Calculated properties

At the RPBE on r²SCAN geometries level, one impact of a neutral 50 eV Ar atom on p(2×2) asymmetric-dimer model of clean Si(100) (incident at 55° from the normal, on a line that passes 0.80 Å from Si at the top and 1.31 Å from Si 1.4 Å below the top, slab at 0 K) (remark: not checked against measurements; one trajectory, not a mean) shows a total-energy difference, final state (relaxed slab, departed species at rest) minus initial state (undisturbed slab, free projectile) of 5.13 eV.